Computed values

At the HSE06 level, Cs₄PtCN₂ (C2/m, No. 12) shows a calculated electronic band gap of 2.54 eV.
At the r2SCAN+rVV10 level, Rb₃HgBr₅ (I4/mcm, No. 140) shows a D_calc of 4.50 g/cc, an energy relative to the most stable decomposition products of 16 meV atom⁻¹ and an E_coh per atom of 2.70 eV per atom.
According to r2SCAN+rVV10, tin diselenide (R3̄m, No. 166) has a D_calc of 5.72 g/cc, an energy relative to the most stable decomposition products of 6 meV atom⁻¹ and an E_coh per atom of 3.39 eV per atom. Experimentally, SnSe2 (P-3m1) has a cohesive energy of 3.03 eV per atom (heats of formation). Experimentally, SnSe2 (trigonal, P-3m1) has a density of 6.01 g/cm³.
According to PBE, half-Heusler LaPtBi (F-43m) has an atomic volume of 28.2 Å3/atom.
According to r2SCAN, ZrFe₅Pt₄ (P4/m, No. 83) has an E_form of -0.42 eV per atom.
According to PBE, Sr₃IrN₃ (P6₃/m, No. 176) has a D_calc of 6.00 g/cc, an energy relative to the most stable decomposition products of -60 meV atom⁻¹, an E_coh per atom of 4.51 eV per atom and a N(EF) of 0.70 per eV per atom.
At the r2SCAN+U level, Ra₂UZrO₆ (Fm3̄m, No. 225) shows a total magnetic moment per atom of 0.00 μ_B/atom.
According to r2SCAN+rVV10, Rb₄I₃Br (R3̄m, No. 166) has an atomic volume of 46.4 Å3/atom.